DFT results

formula, system, theory, remark, reaction enthalpy at 298 K [kJ/mol]
gas-phase reaction HMe-amd → CH3NC(CH3)NCH2 + H2, "HMe-amd: N,N'-dimethylacetamidine", r²SCAN-D4//PBE0-D3(BJ), not checked against measurements, 140.5
the gas-phase reaction TiF3 → TiF2 + F, -, r²SCAN+rVV10//PBE0-D3(BJ), -, 626.5